Q: What does LDA give for a (110)-oriented L10 CuNi surface (13.8 Å film)?
A: The surface energy γ is 2.52 J/m².

In experiments on CdGeAs2 (I-42d), the formation enthalpy is -0.168 eV/atom.
Task: estimate the PET-MAD-S 1.6+D3(BJ) (machine-learned potential) result for chalcopyrite CdGeAs2 [I-42d].
Answer: ΔH_f -0.14 eV atom⁻¹

Q: What does PBEsol+D3 give for a (001)-oriented orthorhombic AsCa3N surface (13.3 Å film)?
A: The electron affinity is 0.32 eV.

Q: What does MACE-MPA-0+D3(BJ) (machine-learned potential) give for BiInSe3 [No. 160]?
A: The volume per atom is 26.7 A^3/atom.

Q: What does PBE give for Cu3NiAl4 [Im-3m]?
A: The volume per atom is 13.0 A^3/atom.

Task: estimate the LDA result for caesium hexafluoroplatinate(IV) [No. 225].
Answer: ΔH_f -2.39 eV atom⁻¹

Q: What does PBE give for a (11-20)-oriented N2TiW surface [No. 164] (8.6 Å film)?
A: The density of states within about 0.2 eV of the Fermi energy is 0.455 states/eV per atom.

Task: estimate the optB88-vdW result for Bi replacing Se (site 2 of 3) in NbSSe3W [No. 156] (8.33% Bi) (remark: doubtful).
Answer: density of states within about 0.4 eV of the Fermi energy 0.527 states/eV per atom